orthorhombic KCu₂O₄ [Cmmm, orthorhombic] | r2SCAN | max. atomic moment: 0.16 μB | saturation magnetic polarisation Js: 0.11 T | absolute spin polarisation at the Fermi level: 100 % | FM stabilisation energy against the most favourable competing order: 31.5 meV per magnetic atom
hexagonal U₂OsAl₃ [P6₃/mmc, hexagonal] | r2SCAN | net magnetization: 0.95 μB/atom
LaLuMg2 [Fm-3m] | r2SCAN | D_calc: 5.27 g/cm3 | E_hull (compound itself excluded from the hull): 30 meV/atom | cohesive energy: 3.00 eV/atom | N(EF): 1.04 per eV per atom
MgZn4Cl10 [R-3m] | r2SCAN+rVV10 | mean atomic volume: 21.2 Å³/atom